Calculations on Rh3AuGa2 in P4/mmm with r2SCAN yield an interband imaginary permittivity ε″ at 0.5 eV of 38, an interband imaginary permittivity ε″ at 0.75 eV of 27, an interband imaginary permittivity ε″ at 1 eV of 25, an interband imaginary permittivity ε″ at 1.25 eV of 28, an interband imaginary permittivity ε″ at 1.5 eV of 24 and an interband imaginary permittivity ε″ at 2 eV of 19.
Calculations on Cu3Ga in No. 194 with r2SCAN yield an interband imaginary permittivity ε″ at 3 eV of 12 and an interband imaginary permittivity ε″ at 5 eV of 7.7.
With r2SCAN, we obtain for Sc4BiSb2Se in No. 10 an interband imaginary permittivity ε″ at 3 eV of 12 and an interband imaginary permittivity ε″ at 5 eV of 7.1.
With r2SCAN, we obtain for Sc4MgIr3 in No. 166 an interband imaginary permittivity ε″ at 0.5 eV of 12, an interband imaginary permittivity ε″ at 0.75 eV of 7.2, an interband imaginary permittivity ε″ at 1 eV of 28, an interband imaginary permittivity ε″ at 1.25 eV of 44, an interband imaginary permittivity ε″ at 1.5 eV of 41 and an interband imaginary permittivity ε″ at 2 eV of 18.
With r2SCAN, we obtain for Cu3Ag in P4/nmm an interband imaginary permittivity ε″ at 3 eV of 5.2 and an interband imaginary permittivity ε″ at 5 eV of 5.4.
Calculations on Sn2SbSe in No. 99 with r²SCAN+rVV10 yield an interband imaginary permittivity ε″ at 3 eV of 14 and an interband imaginary permittivity ε″ at 5 eV of 4.9.
Calculations on LaRh3PtB in No. 191 with r2SCAN yield an interband imaginary permittivity ε″ at 0.5 eV of 70, an interband imaginary permittivity ε″ at 0.75 eV of 47, an interband imaginary permittivity ε″ at 1 eV of 35, an interband imaginary permittivity ε″ at 1.25 eV of 28, an interband imaginary permittivity ε″ at 1.5 eV of 24 and an interband imaginary permittivity ε″ at 2 eV of 24.
Calculations on Y-124 (Y-124) with r2SCAN yield an interband imaginary permittivity ε″ at 0.5 eV of 3.0, an interband imaginary permittivity ε″ at 0.75 eV of 1.5, an interband imaginary permittivity ε″ at 1 eV of 2.7, an interband imaginary permittivity ε″ at 1.25 eV of 10, an interband imaginary permittivity ε″ at 1.5 eV of 7.1 and an interband imaginary permittivity ε″ at 2 eV of 4.4.
Calculations on TaVP4 in No. 8 with r2SCAN yield an interband imaginary permittivity ε″ at 3 eV of 19 and an interband imaginary permittivity ε″ at 5 eV of 18.
With r2SCAN, we obtain for Mg in R-3m an interband imaginary permittivity ε″ at 0.5 eV of 9.2, an interband imaginary permittivity ε″ at 0.75 eV of 131, an interband imaginary permittivity ε″ at 1 eV of 121, an interband imaginary permittivity ε″ at 1.25 eV of 37, an interband imaginary permittivity ε″ at 1.5 eV of 18 and an interband imaginary permittivity ε″ at 2 eV of 6.2.
With r2SCAN, we obtain for Hf2ZrAu6 in No. 12 an interband imaginary permittivity ε″ at 3 eV of 14 and an interband imaginary permittivity ε″ at 5 eV of 13.
Calculations on Nb2VIr in No. 40 with r2SCAN yield an interband imaginary permittivity ε″ at 3 eV of 18 and an interband imaginary permittivity ε″ at 5 eV of 14.
With r2SCAN, we obtain for SmPtGe in No. 62 an interband imaginary permittivity ε″ at 0.5 eV of 32, an interband imaginary permittivity ε″ at 0.75 eV of 25, an interband imaginary permittivity ε″ at 1 eV of 20, an interband imaginary permittivity ε″ at 1.25 eV of 19, an interband imaginary permittivity ε″ at 1.5 eV of 18 and an interband imaginary permittivity ε″ at 2 eV of 14.
Calculations on Sc2SbTe in P4/mmm with r²SCAN+rVV10 yield an interband imaginary permittivity ε″ at 3 eV of 10 and an interband imaginary permittivity ε″ at 5 eV of 6.8.
With r2SCAN, we obtain for NbRh3Zn2 in No. 65 an interband imaginary permittivity ε″ at 3 eV of 26 and an interband imaginary permittivity ε″ at 5 eV of 9.8.
Calculations on Co3Ga3Ge in No. 166 with r2SCAN yield an interband imaginary permittivity ε″ at 3 eV of 7.1 and an interband imaginary permittivity ε″ at 5 eV of 14.
With r2SCAN, we obtain for Ni6Zn5Si in Immm an interband imaginary permittivity ε″ at 0.5 eV of 51, an interband imaginary permittivity ε″ at 0.75 eV of 47, an interband imaginary permittivity ε″ at 1 eV of 22, an interband imaginary permittivity ε″ at 1.25 eV of 18, an interband imaginary permittivity ε″ at 1.5 eV of 18 and an interband imaginary permittivity ε″ at 2 eV of 13.
Calculations on TaNb2MoCo2 in Fmm2 with r2SCAN yield an interband imaginary permittivity ε″ at 3 eV of 23 and an interband imaginary permittivity ε″ at 5 eV of 15.
Calculations on LaMg5Ag4 in No. 123 with r2SCAN yield an interband imaginary permittivity ε″ at 3 eV of 4.6 and an interband imaginary permittivity ε″ at 5 eV of 2.9.
Calculations on Nb3AuSn in P21/m with r2SCAN yield an interband imaginary permittivity ε″ at 3 eV of 20 and an interband imaginary permittivity ε″ at 5 eV of 12.
With r2SCAN, we obtain for La2In3Si in No. 25 an interband imaginary permittivity ε″ at 0.5 eV of 20, an interband imaginary permittivity ε″ at 0.75 eV of 19, an interband imaginary permittivity ε″ at 1 eV of 25, an interband imaginary permittivity ε″ at 1.25 eV of 36, an interband imaginary permittivity ε″ at 1.5 eV of 28 and an interband imaginary permittivity ε″ at 2 eV of 15.
Calculations on Sc2CuAgSn2 in No. 156 with r2SCAN yield an interband imaginary permittivity ε″ at 3 eV of 14 and an interband imaginary permittivity ε″ at 5 eV of 8.8.
Calculations on In2Ga3Sn in No. 15 with r2SCAN yield an interband imaginary permittivity ε″ at 0.5 eV of 249, an interband imaginary permittivity ε″ at 0.75 eV of 109, an interband imaginary permittivity ε″ at 1 eV of 61, an interband imaginary permittivity ε″ at 1.25 eV of 40, an interband imaginary permittivity ε″ at 1.5 eV of 33 and an interband imaginary permittivity ε″ at 2 eV of 22.
Calculations on BaLaPd4In2 in No. 187 with r2SCAN yield an interband imaginary permittivity ε″ at 3 eV of 8.6 and an interband imaginary permittivity ε″ at 5 eV of 5.7.
With r2SCAN, we obtain for WFe4Pt in No. 216 an interband imaginary permittivity ε″ at 0.5 eV of 53, an interband imaginary permittivity ε″ at 0.75 eV of 68, an interband imaginary permittivity ε″ at 1 eV of 59, an interband imaginary permittivity ε″ at 1.25 eV of 42, an interband imaginary permittivity ε″ at 1.5 eV of 33 and an interband imaginary permittivity ε″ at 2 eV of 29.
Calculations on Y2Pd3Ga5 in Ibam with r2SCAN yield an interband imaginary permittivity ε″ at 0.5 eV of 70, an interband imaginary permittivity ε″ at 0.75 eV of 64, an interband imaginary permittivity ε″ at 1 eV of 42, an interband imaginary permittivity ε″ at 1.25 eV of 27, an interband imaginary permittivity ε″ at 1.5 eV of 22 and an interband imaginary permittivity ε″ at 2 eV of 14.
Calculations on PrScSi in No. 139 with r2SCAN yield an interband imaginary permittivity ε″ at 0.5 eV of 18, an interband imaginary permittivity ε″ at 0.75 eV of 17, an interband imaginary permittivity ε″ at 1 eV of 20, an interband imaginary permittivity ε″ at 1.25 eV of 17, an interband imaginary permittivity ε″ at 1.5 eV of 21 and an interband imaginary permittivity ε″ at 2 eV of 17.
With r2SCAN, we obtain for Y4GeAs3 in No. 221 an interband imaginary permittivity ε″ at 0.5 eV of 29, an interband imaginary permittivity ε″ at 0.75 eV of 22, an interband imaginary permittivity ε″ at 1 eV of 9.7, an interband imaginary permittivity ε″ at 1.25 eV of 8.9, an interband imaginary permittivity ε″ at 1.5 eV of 9.1 and an interband imaginary permittivity ε″ at 2 eV of 7.8.
With r2SCAN, we obtain for La3Ag4Sn2 in No. 12 an interband imaginary permittivity ε″ at 3 eV of 8.1 and an interband imaginary permittivity ε″ at 5 eV of 7.7.
Calculations on HfZr3N in Cm with r2SCAN yield an interband imaginary permittivity ε″ at 3 eV of 12 and an interband imaginary permittivity ε″ at 5 eV of 7.2.
Calculations on CaMn2Ge2 in I4/mmm with r2SCAN yield an interband imaginary permittivity ε″ at 0.5 eV of 22, an interband imaginary permittivity ε″ at 0.75 eV of 13, an interband imaginary permittivity ε″ at 1 eV of 8.3, an interband imaginary permittivity ε″ at 1.25 eV of 9.5, an interband imaginary permittivity ε″ at 1.5 eV of 13 and an interband imaginary permittivity ε″ at 2 eV of 19.
Calculations on Ca2AuAl3 in P63/mmc with r2SCAN yield an interband imaginary permittivity ε″ at 0.5 eV of 46, an interband imaginary permittivity ε″ at 0.75 eV of 64, an interband imaginary permittivity ε″ at 1 eV of 50, an interband imaginary permittivity ε″ at 1.25 eV of 35, an interband imaginary permittivity ε″ at 1.5 eV of 28 and an interband imaginary permittivity ε″ at 2 eV of 19.